TaRuIrCo in Pmmm (-1.5% biaxial strain in the (100) plane) was studied in r2SCAN, where its first-shell Ir bond distance (max.) equals 2.696 Å and its strain perpendicular to the (100) plane equals 1.634 %. IrRhO₄ in Cmmm, No. 65 (biaxial ε∥ = +1%, (100) plane) was studied in PBE, where its first-shell Ir bond distance (max.) equals 2.015 Å and its strain perpendicular to the (100) plane equals -0.467 %.